[HSEsol] CsAlI4 [P21/c]: formation energy per atom = -1.16 eV/atom
[DFT (r2SCAN)] Ca2Al2O5 [Pbam]: formation energy per atom = -3.24 eV/atom; vs lab value: Ca2Al2O5 (phase not stated): formation enthalpy = -704 kcal/mol, or -3.39 eV/atom (298 K)
[DFT (r2SCAN)] orthorhombic Co2TeO6 [P21212, no. 18]: formation energy per atom = -1.13 eV/atom
[DFT (r2SCAN)] NaFe2O4 [Cm]: formation energy per atom = -1.55 eV/atom
[DFT (r2SCAN)] tetragonal LaMnPO [P4/nmm, no. 129]: formation energy per atom = -2.23 eV/atom
[DFT (r2SCAN)] SrZnGe [P63/mmc]: formation energy per atom = -0.61 eV/atom
[DFT (r2SCAN)] Au3In3Sn4Bi2 [P3m1]: formation energy per atom = -0.10 eV/atom
[r²SCAN+rVV10] RbPdAuCl4 [P21/c]: formation energy per atom = -1.03 eV/atom
[DFT (r2SCAN)] bct5 Si: formation energy per atom = 0.37 eV/atom
[DFT (PBE)] rhombohedral MnBO3 [R-3, no. 148]: formation energy per atom = -1.98 eV/atom
[DFT (PBE)] B2 ScMg [Pm-3m]: formation energy per atom = -0.04 eV/atom
[DFT (r2SCAN)] orthorhombic CeOF2 [Pnma, no. 62]: formation energy per atom = -3.86 eV/atom